DFT results

Task: estimate the DFT-r2SCAN result for Ba2Zr2Al7Te (space group P-3m1).
Answer: ΔHf -0.67 eV atom⁻¹

Task: estimate the DFT-PBEsol result for Ta₄TiBiLa₄Rb₃O₂₁ (space group No. 11).
Answer: ΔHf -2.88 eV atom⁻¹

Task: estimate the r2SCAN+rVV10 result for Sn₂SF₂ (space group No. 139).
Answer: ΔHf -1.48 eV atom⁻¹

Task: estimate the r2SCAN+rVV10 result for Sr₄Ta₄O₁₅ (space group No. 8).
Answer: ΔHf -3.19 eV atom⁻¹

Q: What does DFT-r2SCAN give for Ir₂K₆O₉ (space group No. 8)?
A: The ΔHf is -1.33 eV atom⁻¹.

Task: estimate the DFT-HSE06 result for cubic perovskite ZrPbO₃.
Answer: ΔHf -2.48 eV atom⁻¹

Q: What does r2SCAN+rVV10 give for LiNiCuZnSb2 (space group R3m)?
A: The ΔHf is -0.28 eV atom⁻¹.

Experimentally, LaTe (Fm-3m) has a formation enthalpy of -279.2 kJ/mol (298 K, Knudsen effusion mass spectrometry).
Task: estimate the r2SCAN+rVV10 result for rock-salt LaTe (space group No. 225).
Answer: ΔHf -1.84 eV atom⁻¹

Q: What does DFT-r2SCAN give for Pt₄Ni₅ (space group No. 12)?
A: The ΔHf is -0.08 eV atom⁻¹.

Q: What does r2SCAN+rVV10 give for GaZrSc₃Si₂Te (space group No. 63)?
A: The ΔHf is -0.97 eV atom⁻¹.

Task: estimate the DFT-r2SCAN result for CrAg₃Ge₁₂Te₁₆ (space group No. 160).
Answer: ΔHf -0.06 eV atom⁻¹

Task: estimate the DFT (LDA) result for Nb3WCrSiB2 (space group Fmm2).
Answer: ΔHf -0.62 eV atom⁻¹